Task: estimate the PET-OMat-S (machine-learned potential) result for γ′-AlNi₃ (uniaxially strained by +1% along [001]).
Answer: strain energy per atom 0.421 meV per atom and uniaxial stress σ (positive in tension) 1.245 GPa

Task: estimate the r2SCAN+D3(BJ) result for Hf5S3Se5Te2 in P3m1 (+4.5% biaxial strain in the (0001) plane, other dimensions held).
Answer: strain energy per atom 41.28 meV per atom and half-trace of the in-plane stress tensor (compression negative) 5.331 GPa

Q: What does rSCAN give for tetragonal In₂ScYN₄ in P4/mmm, tetragonal (+2.4% biaxial strain parallel to (001))?
A: The strain energy per atom is 14.24 meV per atom and the half-trace of the in-plane stress tensor (compression negative) is 6.934 GPa.

Task: estimate the LDA result for full-Heusler AlFe₂Nb in Fm3̄m, cubic (-2% biaxial strain parallel to (110)).
Answer: strain energy per atom 15.67 meV per atom and half-trace of the in-plane stress tensor (compression negative) -10.39 GPa

Q: What does r²SCAN give for Sc6AlN7 in Immm (-1.6% biaxial strain in the (001) plane)?
A: The strain energy per atom is 9.146 meV per atom and the half-trace of the in-plane stress tensor (compression negative) is -8.554 GPa.

Task: estimate the GGA-PBEsol result for wurtz-stannite ZnCu₂SiS₄ (ε_biax = +1.5% in the (001) plane, all other strains zero).
Answer: strain energy per atom 4.939 meV per atom and half-trace of the in-plane stress tensor (compression negative) 2.911 GPa

Q: What does r2SCAN+D4 give for rhombohedral Na₂SiSeO₆ in R3, rhombohedral (+2.25% biaxial strain parallel to (112̄0))?
A: The strain energy per atom is 7.124 meV per atom and the half-trace of the in-plane stress tensor (compression negative) is 4.678 GPa.

Task: estimate the MACE-MPA-0 (machine-learned potential) result for monoclinic Ca₄PCl₅ in C2/m, monoclinic (uniaxially strained by -1% along [100]).
Answer: strain energy per atom 0.515 meV per atom and uniaxial stress σ (positive in tension) -0.581 GPa

Task: estimate the PET-MAD-S 1.6 (machine-learned potential) result for B2 FeSi (-1% biaxial strain parallel to (111)).
Answer: strain energy per atom 3.349 meV per atom and half-trace of the in-plane stress tensor (compression negative) -5.406 GPa

Q: What does r²SCAN give for MgCd2SeSTe in Cm (+3% biaxial strain in the (001) plane)?
A: The strain energy per atom is 8.823 meV per atom and the half-trace of the in-plane stress tensor (compression negative) is 1.623 GPa.

Q: What does SOGGA give for TeO2 in Fdd2 (+1% uniaxial strain along [010]) (remark: doubtful: it relaxed to a cell whose proportions differ from the given one's by over 8%)?
A: The strain energy per atom is 0.463 meV per atom and the uniaxial stress σ (positive in tension) is 1.033 GPa.

Q: What does GGA-PBEsol give for orthorhombic InSc₂YN₄ in Pmmm, orthorhombic (ε_biax = +2.25% in the (010) plane, all other strains zero)?
A: The strain energy per atom is 16.43 meV per atom and the half-trace of the in-plane stress tensor (compression negative) is 9.139 GPa.